Relaxed structures from a DFT study of the reaction Si-Si + H2 → Si-H + H-Si of one molecule with one Si-Si bond in amorphous SiOₓ with x = 1.75 (modelled as Si40O70)

They can include metastable forms, forms that only their symmetry keeps from distorting, and reference structures, such as a clean host or a free molecule. Many lattices were held, and may come from another functional. Learned potentials proposed many of the starting structures, and made any amorphous part.

A cell of the film with the gas or its products, at a minimum along the reaction's path (2 H, 70 O and 40 Si atoms), relaxed in r2SCAN+rVV10:
112
Lattice="11.7661 0.1182 -0.249 0.117 11.8672 0.2287 -0.248 0.2287 11.9931" pbc="T T T"
O 10.849 8.38 0.192
O 5.715 11.021 0.35
O 3.309 0.528 0.605
Si 9.426 7.847 0.765
O 8.193 1.428 0.993
O 0.242 5.422 1.035
O 4.872 8.207 1.034
O 4.629 4.339 1.136
Si 4.82 11.824 1.447
O 8.705 9.014 1.614
O 9.74 6.523 1.661
O 5.694 1.094 1.824
Si 11.167 5.846 2.128
Si 7.27 0.872 2.223
Si 5.486 4.797 2.404
O 5.987 6.332 2.376
O 6.801 3.88 2.518
Si 5.335 7.817 2.547
O 4.432 10.838 2.663
O 7.669 11.164 2.707
O 11.022 4.401 2.865
Si 7.934 9.582 2.919
O 6.532 8.786 3.096
O 2.047 7.261 3.474
O 11.474 8.838 3.483
O 7.571 1.681 3.594
O 4.554 4.607 3.714
Si 0.448 7.239 3.816
O 10.379 1.954 3.898
Si 7.456 3.276 3.869
Si 3.475 7.822 4.035
Si 10.4 3.573 4.115
O 8.843 4.001 4.167
O 8.921 9.349 4.189
Si 3.989 10.749 4.204
O 3.165 9.38 4.396
Si 10.486 9.619 4.536
O 10.738 11.213 4.452
O 3.024 11.97 4.63
Si 10.821 0.777 4.926
O 6.556 3.654 5.159
Si 5.004 4.132 5.21
O 5.289 10.667 5.178
O 0.614 1.016 5.389
O 0.233 6.796 5.388
O 3.918 7.055 5.396
O 4.171 2.779 5.503
Si 2.093 0.522 5.758
O 10.855 9.075 6.029
Si 11.165 4.129 6.237
O 10.041 0.8 6.37
O 0.951 4.459 6.51
Si 4.374 5.971 6.517
Si 0.243 7.85 6.633
O 1.721 8.515 6.596
O 6.576 8.917 6.737
Si 5.516 10.144 6.697
Si 3.29 2.215 6.758
O 10.119 5.257 6.757
O 2.022 11.105 6.949
O 7.957 6.617 7.149
O 11.095 2.924 7.336
O 4.115 9.588 7.328
O 3.136 5.469 7.443
Si 2.499 9.651 7.435
Si 2.197 4.136 7.492
O 5.4 6.688 7.538
O 6.076 11.418 7.517
Si 6.748 7.572 7.639
Si 10.159 1.67 7.768
O 4.281 1.553 7.875
Si 8.99 5.588 7.862
H 8.639 10.541 7.902
O 6.866 1.949 8.042
O -0.009 7.22 8.087
Si 5.687 0.852 8.215
O 8.251 4.228 8.379
H 9.162 10.398 8.416
Si 8.2 2.621 8.697
O 1.978 9.448 8.939
O 10.939 0.892 8.971
O 1.651 3.911 8.99
O 9.691 6.36 9.112
O 7.043 8.007 9.156
Si 11.118 7.121 9.321
O 5.602 0.334 9.737
O 2.348 1.712 10.275
O 8.121 2.396 10.328
O 10.921 10.43 10.286
Si 2.198 3.305 10.371
O 0.299 6.003 10.431
Si 2.434 9.455 10.477
O 3.756 8.565 10.586
Si 11.056 12.005 10.639
O 3.637 4.002 10.701
Si 7.002 8.503 10.689
O 7.234 10.117 10.723
Si 11.349 8.948 10.779
O 2.803 10.971 10.877
Si 6.575 11.533 11.17
Si 2.138 0.47 11.286
O 9.684 0.567 11.328
O 4.894 6.329 11.291
Si 8.181 1.181 11.439
O 1.195 8.88 11.353
O 0.533 0.32 11.507
O 1.125 3.757 11.514
O 8.2 7.752 11.505
Si 4.934 7.948 11.499
Si 3.838 5.21 11.761
Si 0.918 5.361 11.769
O 2.412 5.952 12.017

A cell of the film with the gas or its products, at a minimum along the reaction's path (2 H, 70 O and 40 Si atoms), relaxed in r2SCAN+rVV10:
112
Lattice="11.7661 0.1182 -0.249 0.117 11.8672 0.2287 -0.248 0.2287 11.9931" pbc="T T T"
O 10.866 8.191 0.176
O 5.681 10.973 0.279
O 3.268 0.447 0.715
Si 9.449 7.742 0.824
O 0.154 5.327 0.983
O 8.246 1.259 1.117
O 4.833 8.159 1.062
O 4.432 4.33 1.192
Si 4.822 11.721 1.435
O 8.809 8.986 1.636
O 5.696 0.982 1.827
O 9.755 6.443 1.766
Si 11.191 5.719 2.144
Si 7.247 0.748 2.3
O 5.954 6.227 2.343
Si 5.376 4.722 2.421
O 6.636 3.726 2.484
Si 5.363 7.732 2.544
O 4.548 10.646 2.607
O 7.633 11.047 2.794
O 11.103 4.27 2.883
Si 7.99 9.481 2.944
O 6.627 8.618 3.07
O 2.127 7.185 3.447
O 11.513 8.648 3.355
O 7.485 1.594 3.661
Si 7.394 3.208 3.816
O 4.515 4.597 3.788
Si 0.532 7.095 3.791
O 10.373 1.834 3.936
O 8.819 3.908 3.911
Si 3.525 7.78 4.039
O 10.923 11.086 4.039
Si 10.358 3.465 4.082
O 9.006 9.276 4.195
Si 4.193 10.616 4.17
O 3.219 9.347 4.396
Si 10.602 9.534 4.38
Si 11.15 0.579 4.602
O 3.448 11.959 4.631
O 0.927 0.93 4.745
O 6.613 3.713 5.145
O 5.511 10.43 5.096
Si 5.05 4.148 5.269
O 0.357 6.741 5.393
O 3.94 7.04 5.417
Si 2.255 0.495 5.551
O 4.282 2.769 5.601
O 11.024 9.103 5.896
O 10.824 0.24 6.156
Si 10.927 3.94 6.279
O 0.704 4.309 6.64
Si 4.323 5.959 6.561
Si 0.334 7.839 6.599
Si 3.281 2.186 6.748
O 1.827 8.466 6.665
Si 5.597 10.206 6.699
O 1.98 11.092 6.712
O 9.862 4.986 6.916
O 6.605 8.976 6.962
O 7.845 6.629 7.138
O 10.778 2.581 7.153
O 2.996 5.409 7.341
O 4.146 9.765 7.302
O 6.106 11.603 7.348
Si 2.527 9.733 7.38
Si 10.378 1.048 7.488
Si 2.077 4.058 7.458
H 8.954 0.735 7.627
O 5.273 6.731 7.627
Si 6.664 7.56 7.74
O 4.219 1.55 7.939
Si 8.802 5.609 7.96
O -0.057 7.225 8.032
Si 5.676 0.901 8.212
O 6.804 2.077 8.217
O 7.854 4.492 8.691
O 11.148 0.677 8.877
H 9.254 2.512 8.885
O 2.021 9.645 8.903
O 1.637 3.783 8.981
Si 7.882 2.922 9.112
O 9.615 6.442 9.088
Si 11.07 7.139 9.27
O 7.021 7.854 9.275
O 5.761 12.049 9.879
O 2.348 1.656 10.376
Si 2.175 3.245 10.388
O 0.209 5.968 10.368
Si 2.417 9.473 10.451
O 10.738 10.42 10.478
O 3.715 8.54 10.577
Si 11.024 12.009 10.626
O 7.638 2.582 10.694
O 3.591 3.983 10.717
Si 6.986 8.422 10.783
Si 11.286 8.924 10.774
O 7.275 10.033 10.771
O 2.784 10.935 10.997
O 9.616 0.839 11.085
Si 6.587 11.461 11.143
O 4.826 6.297 11.329
O 1.141 8.876 11.251
Si 2.09 0.426 11.388
Si 8.082 1.215 11.506
O 1.066 3.723 11.481
Si 4.879 7.919 11.52
O 0.471 0.294 11.561
O 8.145 7.645 11.628
Si 0.832 5.324 11.708
Si 3.742 5.199 11.778
O 2.311 5.953 11.952

A cell of the film after the reaction (2 H, 70 O and 40 Si atoms), relaxed in r2SCAN+rVV10:
112
Lattice="11.7661 0.1182 -0.249 0.117 11.8672 0.2287 -0.248 0.2287 11.9931" pbc="T T T"
O 10.867 8.192 0.18
O 5.684 10.97 0.281
O 3.273 0.449 0.712
Si 9.447 7.739 0.819
O 0.159 5.322 0.986
O 8.25 1.259 1.119
O 4.849 8.162 1.062
O 4.445 4.329 1.184
Si 4.824 11.722 1.435
O 8.798 8.976 1.633
O 5.699 0.981 1.825
O 9.752 6.437 1.757
Si 11.188 5.716 2.143
Si 7.25 0.747 2.301
O 5.965 6.227 2.341
Si 5.383 4.723 2.416
O 6.64 3.723 2.485
Si 5.369 7.73 2.546
O 4.544 10.649 2.608
O 7.635 11.045 2.791
O 11.093 4.266 2.881
Si 7.991 9.479 2.945
O 6.627 8.619 3.086
O 2.128 7.177 3.443
O 11.521 8.647 3.352
O 7.487 1.591 3.663
Si 7.392 3.205 3.82
O 4.516 4.6 3.779
Si 0.533 7.091 3.789
O 10.36 1.83 3.929
O 8.814 3.909 3.925
Si 3.526 7.773 4.036
O 10.941 11.085 4.039
Si 10.353 3.46 4.083
O 9.015 9.28 4.191
Si 4.178 10.621 4.168
O 3.22 9.34 4.393
Si 10.612 9.534 4.379
Si 11.136 0.582 4.61
O 3.409 11.954 4.617
O 0.908 0.959 4.786
O 6.603 3.703 5.147
O 5.494 10.458 5.101
Si 5.04 4.144 5.261
O 0.358 6.737 5.392
O 3.94 7.036 5.417
Si 2.244 0.494 5.562
O 4.264 2.766 5.582
O 11.029 9.099 5.894
O 10.786 0.234 6.156
Si 10.927 3.933 6.279
O 0.702 4.304 6.639
Si 4.32 5.954 6.559
Si 0.337 7.835 6.598
Si 3.283 2.184 6.747
O 1.83 8.461 6.666
Si 5.591 10.21 6.7
O 1.967 11.087 6.716
O 9.86 4.978 6.915
O 6.594 8.97 6.94
O 7.848 6.63 7.131
O 10.78 2.575 7.154
O 2.994 5.407 7.342
O 4.141 9.771 7.307
Si 2.523 9.73 7.384
O 6.113 11.596 7.363
Si 10.371 1.046 7.497
Si 2.076 4.055 7.457
O 5.275 6.724 7.623
H 8.947 0.742 7.657
Si 6.663 7.56 7.729
O 4.235 1.563 7.933
Si 8.801 5.609 7.956
O -0.053 7.221 8.033
Si 5.685 0.904 8.217
O 6.821 2.073 8.221
O 7.848 4.499 8.691
O 11.156 0.672 8.877
H 9.269 2.536 8.893
O 2.017 9.638 8.907
O 1.634 3.781 8.98
Si 7.89 2.93 9.116
O 9.617 6.442 9.083
Si 11.072 7.138 9.27
O 7.022 7.866 9.261
O 5.756 12.062 9.888
O 2.354 1.658 10.374
Si 2.179 3.246 10.386
O 0.211 5.969 10.373
Si 2.416 9.471 10.455
O 10.744 10.421 10.483
O 3.717 8.544 10.582
Si 11.028 12.009 10.627
O 7.643 2.586 10.698
O 3.595 3.985 10.713
Si 6.989 8.428 10.772
Si 11.287 8.922 10.777
O 7.275 10.039 10.764
O 2.78 10.936 10.995
O 9.617 0.839 11.082
Si 6.588 11.465 11.145
O 4.83 6.3 11.325
O 1.143 8.87 11.256
Si 2.092 0.429 11.386
Si 8.085 1.218 11.507
O 1.072 3.722 11.482
Si 4.886 7.922 11.518
O 0.473 0.3 11.563
O 8.151 7.649 11.613
Si 0.836 5.323 11.71
Si 3.746 5.202 11.774
O 2.315 5.953 11.954

A cell of the film with the gas or its products, at a minimum along the reaction's path (2 H, 70 O and 40 Si atoms), relaxed in r2SCAN+rVV10:
112
Lattice="11.7108 -0.0934 -0.024 -0.0935 11.9076 -0.0671 -0.0239 -0.0672 11.7924" pbc="T T T"
Si 10.538 4.717 0.025
O 1.133 8.44 0.039
Si 7.86 6.015 0.188
O 11.199 6.203 0.186
O 2.11 5.94 0.264
O 0.158 1.31 0.436
O 4.103 4.204 0.44
O 8.982 4.869 0.443
Si 8.332 0.319 0.546
Si 5.711 3.997 0.545
O 6.42 5.444 0.623
O 10.577 10.056 0.743
Si 6.251 9.978 0.882
O 6.818 11.506 0.86
O 11.305 3.715 1.006
O 8.215 7.335 1.026
Si 0.294 2.459 1.556
O 4.777 9.925 1.567
O 1.886 2.667 1.783
O 8.915 1.006 1.899
O 5.953 3.244 1.968
Si 7.703 8.517 2.003
Si 10.457 9.866 2.356
O 2.63 8.684 2.621
O 9.014 9.2 2.671
O -0.044 9.013 2.849
Si 3.818 9.781 2.849
O 11.202 1.901 2.872
Si 2.788 3.08 3.078
O 3.117 11.219 3.128
O 10.475 11.293 3.133
Si 9.953 0.895 3.152
O 6.808 7.869 3.187
Si 5.063 3.611 3.295
O 2.075 4.456 3.548
Si 1.292 8.435 3.537
O 5.122 5.221 3.585
O 1.056 6.864 3.879
O 2.617 1.809 4.093
O 4.762 9.336 4.102
Si 3.285 0.381 4.412
O 9.156 1.3 4.512
Si 5.892 8.211 4.481
O 5.689 2.929 4.635
Si 1.852 5.644 4.6
O 4.86 0.508 4.768
Si 4.858 6.165 4.895
O 1.561 9.248 4.892
O 3.25 6.274 5.128
Si 5.822 1.577 5.537
O 6.903 8.81 5.615
O 2.344 11.712 5.586
Si 8.109 0.97 5.73
O 1.078 4.901 5.815
O 8.067 11.247 5.796
H 11.619 1.575 5.912
Si 1.969 10.23 6.079
O 5.466 5.427 6.191
H 0.035 1.097 6.398
Si 7.183 10.113 6.535
O 3.27 9.603 6.825
O 5.73 10.761 6.836
O 8.559 1.708 7.136
O 5.19 1.775 7.05
O 0.707 10.36 7.071
Si 0.912 4.538 7.385
O 7.151 3.905 7.464
O 0.836 7.766 7.527
O 11.092 3.989 7.624
Si 6.235 5.225 7.569
Si 4.436 10.301 7.687
O 7.147 6.529 7.877
O 7.911 9.757 7.923
O 1.771 3.266 7.955
Si 0.304 9.195 8.108
Si 8.188 2.887 8.234
O 10.429 9.092 8.241
O 3.866 11.672 8.329
Si 1.464 6.53 8.382
Si 4.723 1.192 8.498
O 3.089 6.676 8.501
O 9.593 5.838 8.604
Si 9.996 4.263 8.774
O 5.17 5.044 8.777
O 4.951 9.236 8.765
Si 8.953 8.986 8.888
Si 8.325 6.785 8.972
O 3.703 2.188 9.239
Si 2.147 2.576 9.379
O 5.996 1.001 9.489
O 1.085 9.483 9.477
Si 4.117 5.979 9.575
O 1.251 1.285 9.797
O 0.843 6.634 9.876
Si 7.051 2.066 10.137
O 10.6 4.084 10.289
Si 4.768 8.794 10.297
O 7.779 6.29 10.412
O 4.881 7.185 10.357
O 8.985 9.638 10.376
O 10.852 11.467 10.352
O 2.017 3.662 10.585
O 3.344 9.307 10.845
Si 1.762 9.57 10.93
Si 0.605 0.362 10.968
O 6.228 3.145 11.042
O 5.983 9.416 11.147
O 8.063 1.358 11.181
Si 3 4.804 11.219
Si 9.752 10.72 11.315
O 1.515 11.093 11.434
Si 0.88 6.806 11.481

A cell of the film after the reaction (2 H, 70 O and 40 Si atoms), relaxed in r2SCAN+rVV10:
112
Lattice="11.7108 -0.0934 -0.024 -0.0935 11.9076 -0.0671 -0.0239 -0.0672 11.7924" pbc="T T T"
Si 10.745 4.827 0.064
Si 7.931 6.09 0.111
O 1.394 8.452 0.103
O 9.147 5.023 0.207
O 2.384 5.915 0.238
O 4.262 4.109 0.301
O 11.487 6.254 0.299
O 0.144 1.347 0.407
Si 8.33 0.208 0.531
Si 5.864 3.948 0.461
O 6.56 5.397 0.591
O 10.588 9.876 0.658
Si 6.248 9.879 0.876
O 6.83 11.403 0.915
O 11.296 3.75 1.101
O 8.293 7.318 1.071
Si 0.309 2.47 1.545
O 4.752 9.787 1.519
O 1.908 2.686 1.695
O 8.953 0.98 1.821
O 6.033 3.184 1.888
Si 7.721 8.475 2.039
Si 10.495 9.766 2.286
O 2.643 8.54 2.657
O 9.027 9.198 2.675
O -0.036 8.889 2.821
Si 3.814 9.657 2.82
O 11.243 1.86 2.854
Si 2.808 3.02 3.01
O 10.576 11.237 2.972
Si 10.011 0.82 3.054
O 3.068 11.08 3.051
Si 5.091 3.536 3.183
O 6.858 7.807 3.233
O 5.132 5.135 3.524
O 2.081 4.342 3.594
Si 1.293 8.342 3.559
O 1.127 6.775 3.939
O 2.598 1.706 3.956
O 4.773 9.241 4.072
Si 3.246 0.28 4.298
O 9.199 1.158 4.421
O 5.689 2.837 4.519
Si 5.854 8.077 4.479
O 4.823 0.41 4.608
Si 1.876 5.525 4.652
Si 4.915 6.002 4.896
O 1.503 9.194 4.902
O 3.316 6.013 5.237
O 7.942 10.98 5.344
Si 5.809 1.456 5.365
Si 8.023 0.711 5.461
O 2.336 11.652 5.508
O 6.773 8.6 5.725
O 0.979 4.862 5.824
O 5.746 5.312 6.107
Si 1.987 10.183 6.06
Si 7.139 10.032 6.377
O 5.733 10.776 6.689
O 3.318 9.548 6.755
O 5.228 1.699 6.893
O 8.319 1.197 6.989
O 0.803 10.37 7.129
O 7.398 3.668 7.357
Si 0.739 4.617 7.403
Si 6.539 5.046 7.476
O 0.939 7.798 7.585
Si 4.477 10.297 7.587
O 10.844 4.408 7.65
O 7.97 9.928 7.749
O 7.58 6.255 7.777
O 1.379 3.235 7.986
Si 8.24 2.429 8.066
O 10.436 9.126 8.119
Si 0.321 9.206 8.134
O 3.852 11.656 8.203
Si 4.663 1.202 8.335
H 9.685 2.568 8.304
O 3.215 6.488 8.301
Si 1.577 6.521 8.37
O 5.44 5.031 8.681
Si 8.942 9.113 8.741
O 5.092 9.28 8.667
O 3.584 2.253 8.887
Si 8.399 6.935 9.006
Si 10.118 4.715 9.062
O 9.921 6.328 9.117
Si 2.062 2.581 9.302
H 8.749 4.225 9.278
O 5.84 1.062 9.444
Si 4.275 5.903 9.414
O 0.953 9.489 9.576
O 1.286 1.255 9.81
O 1.143 6.676 9.921
Si 7.068 1.95 10.046
O 4.873 7.196 10.204
Si 4.824 8.807 10.184
O 8.972 9.719 10.246
O 10.996 4.215 10.335
O 7.668 6.545 10.399
O 10.883 11.454 10.378
O 2.122 3.655 10.521
O 3.397 9.406 10.63
Si 1.827 9.607 10.918
Si 0.627 0.359 10.984
O 6.444 3.15 10.955
O 7.991 1.14 11.093
Si 3.171 4.758 11.109
O 6.011 9.363 11.12
Si 9.779 10.659 11.29
Si 1.157 6.823 11.528
O 1.56 11.113 11.466

A cell of the film with the gas or its products, at a minimum along the reaction's path (2 H, 70 O and 40 Si atoms), relaxed in r2SCAN+rVV10:
112
Lattice="11.6519 -0.2501 0.1872 -0.25 11.7529 0.1363 0.1864 0.1357 11.909" pbc="T T T"
O 5.305 3.047 0.187
O 11.349 2.797 0.527
Si 6.28 8.544 0.708
O 7.784 3.727 0.974
O 2.129 7.127 1.008
Si 11.13 4.283 1.167
O 7.789 8.45 1.296
H 8.45 -0.055 1.482
Si 2.677 1.575 1.593
H 8.782 11.237 1.68
Si 8.95 4.506 1.814
O 1.184 0.978 1.923
O 8.621 6.078 2.007
O 5.289 8.265 1.968
O 2.838 3.055 2.248
O 0.221 4.704 2.411
Si 8.601 7.637 2.423
O 4.071 10.466 2.438
Si 2.091 7.873 2.462
O 10.069 8.302 2.475
O 0.986 9.072 2.503
Si 4.136 0.223 2.841
Si 4.126 8.907 2.903
Si 0.137 0.691 3.144
O 5.58 0.95 3.077
O 10.625 1.566 3.345
O 9.056 3.77 3.255
Si 11.18 9.096 3.336
O 10.919 10.699 3.326
O 1.621 6.733 3.523
Si 2.879 3.761 3.71
Si 1.096 5.196 3.675
O 8.083 1.42 3.799
O 4.289 4.564 3.83
O 7.9 7.771 3.877
Si 9.376 2.374 3.989
O 3.419 0.071 4.311
Si 6.542 1.464 4.266
O 6.612 5.536 4.524
O 4.485 8.805 4.487
O 0.908 0.802 4.576
O 2.856 2.587 4.846
O 6.18 2.96 4.753
O 11.142 8.462 4.822
Si 5.512 4.409 4.882
O 0.16 5.184 5.021
Si 7.101 6.991 5.057
Si 2.418 1.035 5.153
O 9.641 2.781 5.534
O 6.408 0.496 5.553
Si 5.246 8.194 5.79
O 2.393 5.504 6.219
O 8.12 6.738 6.304
O 4.911 4.642 6.38
Si 0.798 5.686 6.433
Si 11.06 8.23 6.417
O 4.279 7.191 6.619
O 0.374 7.23 6.7
O 5.565 9.362 6.872
Si 7.111 0.45 7.019
O 8.673 0.894 6.988
Si 3.815 5.689 6.96
O 11.509 9.672 7.048
Si 9.517 2.269 7.055
Si 8.944 7.786 7.263
O 8.151 9.226 7.315
Si 2.448 0.936 7.469
O 11.001 2.045 7.667
O 1.989 2.496 7.703
O 0.387 4.699 7.653
Si 6.781 9.989 7.744
O 6.308 1.493 7.993
O 8.71 3.288 8.028
Si 0.574 3.154 8.125
O 3.862 0.591 8.19
Si -0.08 10.629 8.309
O 1.097 11.718 8.291
O 3.591 5.451 8.529
Si 5.095 1.231 9.033
O 10.185 11.075 9.018
Si 8.843 6.91 9.411
O 0.196 9.437 9.37
O 6.541 9.818 9.355
Si 8.711 3.855 9.54
O 9.278 5.356 9.472
O 4.526 2.561 9.728
O 0.541 3.046 9.734
O 7.297 7.038 9.886
Si 3.489 5.902 10.07
O 5.696 0.255 10.19
O 7.264 3.815 10.271
O 2.127 6.736 10.341
O 4.715 6.907 10.381
O 9.672 3.018 10.514
O 9.825 7.661 10.451
Si 6.606 10.903 10.572
Si 9.711 11.324 10.569
O 8.104 11.562 10.592
Si 10.956 8.736 10.836
Si 11.065 2.375 10.996
O 3.498 4.571 11.009
O 10.797 0.793 11.069
Si 6.178 7 11.066
Si 4.126 3.086 11.203
O 10.171 10.024 11.43
Si 1.285 7.017 11.692
O 0.359 8.336 11.658
Si 6.791 4.105 11.809
O 3.12 2.016 11.913
O 0.312 5.749 11.881
O 6.378 5.655 11.951
O 6.29 10.165 11.97

A cell of the film with the gas or its products, at a minimum along the reaction's path (2 H, 70 O and 40 Si atoms), relaxed in r2SCAN+rVV10:
112
Lattice="11.6519 -0.2501 0.1872 -0.25 11.7529 0.1363 0.1864 0.1357 11.909" pbc="T T T"
O 5.219 3.091 0.228
O 11.456 2.835 0.493
Si 6.344 8.513 0.72
O 2.186 7.17 0.956
O 7.727 3.717 1.089
Si 11.172 4.324 1.089
Si 2.297 1.47 1.313
O 7.858 8.361 1.274
H 2.913 0.152 1.385
O 0.779 1.046 1.715
H 4.684 1.146 1.717
Si 8.998 4.443 1.828
O 8.704 6.017 2.045
O 5.368 8.231 1.994
O 2.782 2.645 2.328
O 0.272 4.784 2.32
Si 8.678 7.582 2.416
Si 2.149 7.911 2.419
O 10.135 8.268 2.443
O 1.028 9.097 2.509
O 4.21 10.453 2.527
Si 4.799 0.211 2.821
Si 4.205 8.886 2.925
O 6.346 0.422 3.22
Si 0.194 0.625 3.172
O 9.223 3.696 3.254
Si 11.206 9.081 3.338
O 10.869 10.675 3.389
O 1.737 6.738 3.464
Si 2.883 3.641 3.61
Si 1.201 5.203 3.567
O 4.359 4.337 3.667
O 10.94 1.638 3.805
O 7.983 7.718 3.872
O 3.946 0.538 4.17
O 8.456 1.372 4.16
Si 9.621 2.47 4.213
O 1.349 0.459 4.306
Si 6.881 1.346 4.417
O 6.624 5.481 4.436
O 4.524 8.739 4.518
O 6.295 2.854 4.572
Si 5.573 4.284 4.746
O 11.166 8.394 4.799
O 2.682 2.693 4.926
O 0.293 5.161 4.933
Si 2.678 1.06 5.037
Si 7.155 6.915 5.016
O 9.719 3.058 5.718
O 6.534 0.566 5.775
Si 5.366 8.17 5.793
O 2.524 5.559 6.101
O 4.956 4.54 6.245
Si 0.928 5.669 6.342
O 8.151 6.632 6.28
Si 11.096 8.157 6.392
O 0.459 7.192 6.649
O 4.481 7.13 6.666
O 5.705 9.367 6.847
Si 3.931 5.635 6.884
O 11.501 9.608 7.024
O 8.821 0.969 7.08
Si 7.291 0.452 7.193
Si 9.612 2.371 7.172
Si 8.997 7.649 7.256
Si 2.604 0.901 7.392
O 8.238 9.108 7.393
O 0.567 4.679 7.572
O 11.105 2.062 7.708
O 2.104 2.433 7.717
Si 6.902 9.944 7.79
Si 0.713 3.153 8.107
O 1.217 11.659 8.119
O 3.995 0.569 8.177
O 6.484 1.456 8.201
O 8.784 3.339 8.166
Si 0.002 10.62 8.247
O 3.651 5.407 8.453
O 10.287 11.09 8.98
Si 5.173 1.196 9.112
Si 8.919 6.86 9.439
O 0.317 9.485 9.356
O 6.596 9.794 9.397
O 0.604 3.129 9.716
Si 8.749 3.839 9.695
O 9.35 5.329 9.712
O 4.569 2.534 9.76
O 7.376 7.034 9.91
Si 3.545 5.947 9.971
O 5.722 0.202 10.285
O 2.193 6.794 10.269
O 4.791 6.929 10.275
O 7.286 3.774 10.382
O 9.914 7.724 10.364
Si 9.802 11.342 10.528
O 9.702 2.954 10.625
Si 6.684 10.888 10.611
O 8.184 11.566 10.572
Si 11.043 8.778 10.795
O 3.536 4.649 10.941
O 10.935 0.791 11.012
Si 11.162 2.383 10.98
Si 6.215 7.003 11.046
Si 4.081 3.147 11.172
O 10.246 10.049 11.403
Si 1.35 7.051 11.631
O 0.426 8.37 11.628
O 2.886 2.217 11.765
O 0.354 5.791 11.799
Si 6.752 4.104 11.893
O 6.369 5.667 11.961
O 6.413 10.157 12.022

A cell of the film after the reaction (2 H, 70 O and 40 Si atoms), relaxed in r2SCAN+rVV10:
112
Lattice="11.6519 -0.2501 0.1872 -0.25 11.7529 0.1363 0.1864 0.1357 11.909" pbc="T T T"
O 5.291 3.079 0.182
O 11.33 2.749 0.525
Si 6.325 8.503 0.673
O 2.167 7.073 0.912
O 7.782 3.77 0.993
Si 11.17 4.249 1.142
O 7.844 8.406 1.233
Si 2.635 1.504 1.376
H 3.59 0.424 1.56
O 1.157 0.951 1.776
Si 8.994 4.505 1.814
O 5.36 8.161 1.944
O 8.662 6.066 2.084
O 2.986 2.803 2.273
O 0.303 4.598 2.37
Si 8.649 7.648 2.404
Si 2.13 7.761 2.39
O 10.125 8.289 2.433
O 1.041 8.968 2.484
O 4.178 10.327 2.677
Si 4.164 8.706 2.899
Si 0.277 0.632 3.103
O 5.673 0.936 3.229
O 9.183 3.717 3.221
Si 11.244 9.057 3.306
O 11.012 10.662 3.3
O 1.712 6.592 3.435
O 10.803 1.534 3.469
Si 1.201 5.056 3.632
Si 3.001 3.597 3.677
O 4.349 4.511 3.735
O 8.239 1.383 3.807
O 7.945 7.888 3.844
Si 4.744 11.283 3.861
Si 9.521 2.356 4.007
Si 6.715 1.6 4.283
O 1.223 0.658 4.427
O 6.587 5.701 4.415
O 4.395 8.442 4.501
H 5.812 10.535 4.516
O 6.431 3.147 4.576
Si 5.588 4.491 4.772
O 11.177 8.448 4.801
O 3.485 11.625 4.818
O 3.089 2.474 4.864
O 0.293 5.096 4.999
Si 7.169 7.087 5.025
Si 2.63 0.935 5.201
O 9.702 2.804 5.553
O 6.51 0.813 5.676
Si 5.303 8.174 5.834
O 2.514 5.605 6.165
O 8.225 6.744 6.22
O 4.989 4.641 6.285
Si 0.91 5.692 6.385
Si 11.113 8.238 6.398
O 0.411 7.215 6.639
O 4.494 7.168 6.812
O 5.553 9.466 6.797
O -0.048 9.916 6.846
Si 3.923 5.672 6.952
Si 7.218 0.525 7.099
O 8.792 0.912 7.076
Si 9.601 2.31 7.079
Si 8.985 7.794 7.233
O 8.124 9.199 7.299
Si 2.517 0.933 7.511
O 0.539 4.73 7.637
O 11.09 2.099 7.673
O 2.071 2.496 7.746
Si 6.784 10.03 7.707
O 8.77 3.338 8.02
Si 0.669 3.192 8.138
O 3.943 0.604 8.233
O 6.438 1.495 8.153
Si -0.013 10.613 8.303
O 1.156 11.714 8.326
O 3.641 5.361 8.501
O 10.227 11.029 8.988
Si 5.153 1.254 9.103
O 6.507 9.877 9.319
Si 8.86 6.913 9.374
O 0.249 9.415 9.363
Si 8.738 3.864 9.549
O 9.304 5.368 9.514
O 4.584 2.624 9.712
O 0.578 3.104 9.745
O 7.301 7.05 9.804
Si 3.516 5.939 9.999
O 2.128 6.746 10.237
O 5.709 0.28 10.289
O 7.293 3.802 10.278
O 4.728 6.968 10.288
O 9.811 7.707 10.407
O 9.693 3.002 10.502
Si 9.749 11.304 10.535
Si 6.618 10.909 10.584
O 8.139 11.527 10.584
Si 10.981 8.729 10.816
O 10.843 0.784 10.998
Si 11.093 2.368 10.969
O 3.548 4.668 11.001
Si 6.187 7.015 10.989
Si 4.128 3.169 11.162
O 10.231 10.029 11.423
Si 1.304 6.971 11.613
O 0.35 8.269 11.631
O 2.986 2.185 11.757
Si 6.795 4.118 11.805
O 0.371 5.677 11.827
O 6.379 5.672 11.88
O 6.325 10.137 11.97
